Computed values

Within vdW-DF2, the Ru_{Ag} defect in monoclinic AgCNO in P2_1/m, No. 11 (substituted fraction x = 1/8) (remark: doubtful: it includes the strain energy of another functional's geometry) is found to have a substitution energy of 2.4 eV.

The Cu_{Zn} defect (site 2 of 3) in orthorhombic Ba2In3SnZn4 in C222, No. 21 (substituted fraction x = 1/12) was studied in HSE (remark: doubtful), where its substitution energy equals 0.4 eV.

The W_{Cu} defect (site 2 of 2) in famatinite-type AsCu3Se4 (substituted fraction x = 1/12) was studied in r²SCAN, where its substitution energy equals 1.0 eV.

Within rVV10, S substituting for Se (site 2 of 3) in Pd3NiSe8 in C2/m (1 in 24) is found to have a substitution energy of -0.1 eV.

The Cs_{Ba} defect in tetragonal AuBa2Sr in P4/mmm, No. 123 (substituted fraction x = 1/16) was studied in r2SCAN+D4, where its substitution energy equals 0.9 eV.

Within vdW-DF-cx, Pt substituting for Si in Hf3Si2 in P4/mbm (1 in 12) (remark: doubtful: it includes the strain energy of another functional's geometry) is found to have a substitution energy of 0.5 eV.

Within GGA-PBEsol, the Au_{Ag} defect in cubic Ag3Te in Pm-3m, No. 221 (substituted fraction x = 1/24) is found to have a substitution energy of 0.1 eV.

Within vdW-DF, the Sr_{K} defect in tetragonal CuF6K2Ni in I4/mmm, No. 139 (substituted fraction x = 1/6) (remark: doubtful: it includes the strain energy of another functional's geometry) is found to have a substitution energy of -3.5 eV.

Within GGA-PBEsol, Ge substituting for P (next to 3 B and 1 Ga) in GaB2P2Sb in P3m1 (1 in 8) is found to have a substitution energy of 0.2 eV.

The Ge_{Al} defect (next to 6 Al and 6 Rh) in hexagonal Al5Rh2 in P6_3/mmc, No. 194 (substituted fraction x = 1/20) was studied in GGA-PBEsol, where its substitution energy equals 1.4 eV.

The Cs_{Rb} defect (next to 1 S and 5 Se) in triclinic Rb2SSb2Se3 in P1, No. 1 (substituted fraction x = 1/8) was studied in LAK (remark: doubtful: it includes the strain energy of another functional's geometry), where its substitution energy equals 0.0 eV.

The Bi_{Te} defect in monoclinic Ag2Se2SnTe in Cm, No. 8 (substituted fraction x = 1/6) was studied in HSE (remark: doubtful: it includes the strain energy of another functional's geometry), where its substitution energy equals 1.2 eV.

The Ta_{Ti} defect in tetragonal Cu4Ga2MnTi in P4/mmm, No. 123 (substituted fraction x = 1/4) was studied in LDA (remark: doubtful: it includes the strain energy of another functional's geometry), where its substitution energy equals 1.2 eV.

Tl substituting for In in Ir3InB in R-3m (1 in 7) was studied in r²SCAN, where its substitution energy equals 1.5 eV.

Within HSE, the Si_{Ga} defect (next to 1 P and 3 Sb) in monoclinic Al2Ga4P3Sb3 in Pm, No. 6 (substituted fraction x = 1/8) (remark: doubtful) is found to have a substitution energy of 1.4 eV.

Within HSE, the Se_{P} defect in orthorhombic Al4AsPSb2 in Amm2, No. 38 (substituted fraction x = 1/4) (remark: doubtful: it includes the strain energy of another functional's geometry) is found to have a substitution energy of 0.6 eV.